Calculated properties

Within HSE06, MgLaNaH6 (space group P3m1) is found to have a calculated direct band gap of 3.79 eV.